DFT results

Q: What does r2SCAN+rVV10 give for Y2BiSe (space group R-3m)?
A: The computed Eg (with SOC) is 0.00 eV.

Q: What does r2SCAN give for NdIrGe2 (space group #71) (remark: 4f levels left out)?
A: The computed Eg (with SOC) is 0.00 eV.

Q: What does HSE06 give for Ca4TiSn3Si4O20 (space group #2)?
A: The computed Eg (with SOC) is 5.15 eV.

Task: estimate the r2SCAN result for Ba3Pt4In4 (space group Immm).
Answer: computed Eg (with SOC) 0.00 eV

Q: What does r2SCAN give for CePt2Sn2 (space group P4/nmm)?
A: The computed Eg (with SOC) is 0.00 eV.
In the lab, CePt2Sn2 (phase not stated) shows a band gap of 0 eV (a metal, no gap).

Q: What does r2SCAN give for CaTa6C3S6 (space group #12)?
A: The computed Eg (with SOC) is 0.00 eV.

Task: estimate the r2SCAN result for Y4CTeSe2 (space group P2/m).
Answer: computed Eg (with SOC) 0.00 eV

Q: What does r2SCAN give for CsPtF6 (space group #166)?
A: The computed Eg (with SOC) is 0.11 eV.